First-principles data

PbBiRu (Fdd2) by PET-MAD-S 1.6 (machine-learned potential) (remark: doubtful: the cell and its end members may not have kept one structure) → energy of mixing from RuBi2 and RuPb2 in the Pnnm structure 38.43 meV/atom